DFT results

The (110) face of Ti$_{2}$PtZn (P4mm) (9.1 Å film) was studied in DFT-LDA, where its N(E) within ~0.2 eV of E$_{F}$ equals 0.851 states/eV per atom.

A two-dimensional crystal of Sc$_{2}$Te$_{3}$ (R$\bar{3}$m) (2 layers) was studied in vdW-DF-cx, where its effective mass of electrons equals 0.47 m_e.